First-principles data

## SnSi [F-43m], temperature: 300
DFT-r2SCAN results
lattice contribution to the c-axis thermal conductivity at room temperature from Boltzmann transport theory at the r2SCAN level: 81.52 W m⁻¹ K⁻¹
lattice thermal conductivity enhancement on isotopic purification at room temperature (r2SCAN): 30.1 %